Task: estimate the DFT-HSE06 result for Si on C's site near the interface of SiO2 on 4H-SiC(1-100) (5.6 Å into the 4H-SiC from interface 1, at a site bonded to 4 Si) (remark: one site in one model; this method missed its lab check).
Answer: A_iso(29Si) of the atom with the highest spin population, q = +1 -6.7 MHz

Q: What does DFT-r2SCAN give for an unsupported (112) film with a thickness of 1.75 nm, made of NbP (I41md) (asymmetric slab of 16 atomic layers, Nb-terminated top surface, T = 300 K, transport along [1-10], projected onto atomic spheres) (remark: magnetic here, unlike the bulk, perhaps spuriously; functionals differ widely on its moments)?
A: The G_layer/G_total (ballistic, layer 13 from the top, Nb) is 7.3 %, the G_layer/G_total (ballistic, layer 14 from the top, P) is 0.5 %, the G_layer/G_total (ballistic, layer 15 from the top, Nb) is 23.0 % and the G_layer/G_total (ballistic, layer 16 from the top, P) is 1.3 %.

Task: estimate the DFT-r2SCAN result for Cl at an interstitial site in Zn4SeS3 (P-43m) (chemically ordered alloy).
Answer: Q_Bader(Cl), q = -1 -0.66 e

Task: estimate the r²SCAN molecular dynamics result for a recoiling Si atom in SiGe (F-43m) (bonded to 4 Ge, 144-atom cell at 0 K, kicked along [-1 0.15 0.55], 46° from pointing at a bonded neighbour, on a line that passes 1.1 Å from the Ge atom 4.5 Å ahead, one trajectory after a recoil of 29.7 eV).
Answer: potential energy increase ΔU with respect to the ideal lattice after 413.19 fs 17.42 eV, potential energy increase ΔU with respect to the ideal lattice after 618.84 fs 14.82 eV, potential energy increase ΔU with respect to the ideal lattice after 929.35 fs 12.66 eV and potential energy increase ΔU with respect to the ideal lattice after 1396.23 fs 8.22 eV

Task: estimate the r²SCAN+rVV10 result for the band of the antisymmetric Si-N stretch of NH bonded to two Si (one mode per cell) on amorphous Si3N4 with 4.3 F and 4.3 NH per nm² (1.2 nm² surface cell) (remark: one small patch, and a learned potential made the glass).
Answer: mean bond distance of the stretching bonds 1.685 Å, Cartesian interatomic force constant along the bond 23.5 eV/Å² and weight of the assigned motion in the band 78 %

Q: What does DFT-PBEsol give for Hf0.5Zr0.5O2 (polar orthorhombic Pca2₁) doped with Sr on 3.12% of the cation sublattice and charge-balanced by vacancies on 1.56% of O sites (biaxially strained (+2%) (001) film, single Zr16Hf15SrO63 SQS, coherent polarization reversal by exchange of the polar and nonpolar spacer layers) (remark: the same calculation in r2SCAN+rVV10 missed its lab check; real films switch at far lower fields)?
A: The forward-switching intrinsic Ec, from the steepest gradient of the energy–polarization path is 17.2 MV/cm and the intrinsic coercive field from the maximum slope of the switching path, backward is 12.7 MV/cm.

Task: estimate the LAK on r²SCAN geometries result for an O atom (bonded to 2 In and 2 Zn at 1.94 to 2.49 Å) in amorphous indium-zinc oxide (1:2 In:Zn) (defect-free, melt-quenched sample 3) (remark: such values missed their lab check; a learned potential made the glass; the sign means little, as η is near 1).
Answer: C_Q (e²qQ/h) of ¹⁷O 1.22 MHz

Q: What does PBEsol on HSE06 geometries give for the complex formed by Hf-site Ti and a Si-site vacancy in zircon-type HfSiO4 (charge -1, spin 1/2, about C2v symmetry, nucleus: Ti with 6 O at 1.75 to 2.37 Å, part of the defect, 3.43 Å from the atom with the most spin) (remark: transition-metal guests' couplings missed their lab check)?
A: The ⁴⁷Ti isotropic hyperfine coupling constant is 0.13 MHz and the axial component of the ⁴⁷Ti hyperfine tensor, (A∥ − a_iso)/2 is -0.06 MHz.

Task: estimate the optB88-vdW//rev-vdW-DF2 result for SiH2Cl2 adsorbed on a silicon-terminated TaSi2(10-12) slab precovered with 6.5 iodine atoms per nm² (supercell area of 1.53 nm²) (remark: the same calculation in rev-vdW-DF2 missed its lab check on clean surfaces; the surface itself rearranges; an adsorbed state may be short-lived; it may split as it lands; the search may have missed a lower arrangement of the layer).
Answer: ΔE_ads (negative for stable adsorption) -0.42 eV

Task: estimate the r²SCAN+rVV10 result for Co on Cd's site in zinc-blende CdTe (F-43m).
Answer: number of singly occupied orbitals in the 0 charge state 3, number of singly occupied orbitals in the -1 charge state 2, Co site-projected magnetic moment inside the PAW augmentation sphere, defect charge 0 2.38 Bohr magnetons and Co site-projected magnetic moment inside the PAW augmentation sphere, defect charge -1 1.87 Bohr magnetons

Q: What does DFT-HSE06 give for the complex formed by Al-site Ca and O-site N in sapphire (Al2O3) (charge +1, spin 1/2, about C1 symmetry, nucleus: O with 4 Al at 1.82 to 2.02 Å, 2.71 Å from the atom with the most spin) (remark: this charge is never the stable one)?
A: The PAW-sphere p spin population of the atom is 0.018 electrons.

Q: What does rev-vdW-DF2 give for the ALD surface step SiH4* + Cl* → SiH3* + HCl* on Rh(211) with 5.6 nm⁻² of preadsorbed Cl (supercell area of 1.07 nm²) (remark: this method missed its lab check on clean surfaces' barriers; an adsorbed state may be short-lived; only a state on top of the layer, and a chemisorbed one may have been missed; it may split as it lands; only an estimate, as no saddle converged)?
A: The ΔE‡ from the separately adsorbed reactants is 0.32 eV.

Q: What does optB88-vdW//rev-vdW-DF2 give for the reaction Al(acac)(CH3)* → Al(acac)* + CH3* on Al/Cu-terminated η2-CuAl(001) (axes b < c < a) (acac: acetylacetonate) (remark: the same calculation in rev-vdW-DF2 missed its lab check; the barrier may be too low, as DFT didn't follow the whole path; a much lower path may exist)?
A: The intrinsic activation energy of the surface step, from the adsorbed reactant is 1.83 eV.

Task: estimate the RPBE ΔSCF on r²SCAN+rVV10 geometries result for an N atom (in H6NSi3; bonded to 3 Si, and to Pd of the surface) of reacted trisilylamine (split into H6NSi3 (on Pd) and 3 × H (on Pd)) on bare Pd(111) surface (θ = 0.95 nm⁻²) (remark: not checked against measurements; other products may be lower).
Answer: N 1s BE shift from N with 3 bonded Si neighbors in SiH3(NSi2H6) vapor (WF of the adsorbate-free surface added) -1.67 eV

Task: estimate the TASK result for an N vacancy with added 2 H near the interface of Si3N4 on the polar faces of GaN (1.4 Å into the GaN from interface 1, the Ga face, (0001), of GaN against Si3N4) (remark: one site in one model; a metastable level in HSE06; the passivant doesn't stay bonded at the defect; its depth differs with its charge; the same calculation in HSE06 missed its lab check).
Answer: thermodynamic charge transition level ε(+3/+2) referenced to the GaN valence band maximum 1.71 eV and thermodynamic charge transition level ε(+2/+1) referenced to the GaN valence band maximum 1.11 eV

Task: estimate the HSE06 on r²SCAN geometries result for an O atom (bonded to 2 In and 2 Ga; to 2 In and 1 Ga without the defect; 3.15 Å from the defect) at interstitial H (charge -1; as a hydroxyl; nearest metals In at 2.6 Å, In at 2.6 Å, Ga at 2.7 Å, In at 2.7 Å and Ga at 3.0 Å) in amorphous 3:2:1 indium-gallium-zinc oxide (remark: such values missed their lab check; a learned potential made the glass; it may ionize in a larger cell; metals trap two of the electrons, and in HSE06 such forms are almost never as stable as charge +1).
Answer: C_Q (e²qQ/h) of ¹⁷O -2.32 MHz